{"formula": "one tungsten atom on an unsupported 1H-WS2 monolayer with a pair of sulfur vacancies stacked directly above one another in the two faces", "xc": "r2SCAN+rVV10", "remark": "this method missed its lab check", "E_ads at the most favorable site, referenced to the isolated atom, positive for binding [eV]": 4.55, "transition-state energy relative to the isolated atom, for passage through the sheet [eV]": -1.36, "most favourable site energy per W atom relative to bulk W [eV]": 3.81, "relative energy of the pass-through transition state (zero: W atom in its bulk) [eV]": 7.00, "energy of the lowest-energy site referenced to the adatom on the pristine sheet [eV]": -3.12, "relative energy of the pass-through transition state (zero: adatom on pristine sheet) [eV]": 0.06}
{"formula": "an O vacancy with added NH near the interface of amorphous Al2O3 on amorphous InGaZnO4", "case": "1.5 Å into the amorphous InGaZnO4 from interface 1", "xc": "DFT-HSE06", "remark": "one site in one model; a metastable level; this method missed its lab check", "Fermi level above the amorphous InGaZnO4 VBM at which charge states +1 and 0 have equal formation energy [eV]": 1.06}
{"formula": "bare Mo(110) slab", "case": "C atom (in C2H6Si; bonded to 3 H and Si) of the adsorbed product of the step SiMe3* → SiMe2* + Me* (earlier: SiMe3(NMe2) dissociates at its bond to NMe2), adsorbed at an areal density of 0.89/nm²", "xc": "r2SCAN+rVV10", "remark": "the product may have lower forms", "bonded C–H distance [Å]": 1.09, "bonded C–Si distance [Å]": 1.89, "height above the topmost non-hydrogen atom of the adsorbate-free surface [Å]": 3.6}
{"formula": "amorphous SiO2 film surface with an areal OH density of 4.1/nm²", "case": "dichlorodimethylsilane adsorbed, A = 1.45 nm² per cell", "xc": "transition-state theory on rev-vdW-DF2//r2SCAN+rVV10", "remark": "not checked against measurements; one patch of a glass that a learned potential made; the slab has a lower form", "Arrhenius Ea for molecular desorption at 250 °C [eV]": 0.64, "lg(k_des/s⁻¹), molecular desorption, T = 150 °C": 8.7, "lg(k_des/s⁻¹), molecular desorption, T = 250 °C": 10.1, "lg(k_des/s⁻¹), molecular desorption, T = 350 °C": 11.1, "lg(k_des/s⁻¹), molecular desorption, T = 450 °C": 11.8}
{"formula": "Σ17 (410)/[001] symmetric tilt GB in B1-MgO", "xc": "DFT-HSE06", "remark": "from thin grains and few k-points, so it can be tenths of an eV off", "calculated band gap [eV]": 5.12, "EHO − E_VBM(bulk) [eV]": -0.01, "lowest unoccupied level relative to the bulk CBM [eV]": -1.43}
{"formula": "gaseous PdMe", "case": "name: methylpalladium", "xc": "ωB97M-V without VV10//ωB97X-D3(BJ)", "dipole moment [D]": 1.72}
{"formula": "B1 W2", "sg": "I4/mcm, tetragonal", "case": "crystal structure from r2SCAN", "xc": "HSE06 + Boltzmann transport with a constant relaxation time", "remark": "the same calculation in r2SCAN missed its lab check on Hall coefficients for a constant mean free path; the lattice has imaginary phonons at 295 K in one or more functionals", "295 K ordinary Hall coeff. (low field, B along a, − for electrons, + for holes) [×10⁻¹⁰ m³/C]": -3.44, "low-field ordinary RH (295 K, H ∥ c) [×10⁻¹⁰ m³/C]": -2.61, "ordinary RH at 295 K (low-field limit, directional average, negative if electron-like) [×10⁻¹⁰ m³/C]": -3.16}
{"formula": "amorphous Al2O3 film surface with an areal OH density of 7.2/nm²", "case": "reaction [C6H6N]* + AlMe2(OiPr) → Me* + [C6H6N]AlMe(OiPr) (AlMe2(OiPr) = isopropoxodimethylaluminium) at a full inhibitor layer of aniline (bound by aniline + OH* → C6H6N* + H2O; 4.5 per nm²), A = 1.11 nm² per cell", "xc": "r2SCAN+rVV10", "remark": "not checked against measurements; a higher saddle may lie on the way; an unconfirmed saddle; one patch of a glass that a learned potential made; the slab has a lower form", "apparent activation energy relative to the separated reactants [eV]": 2.22, "activation barrier from the adsorbed state [eV]": 2.75}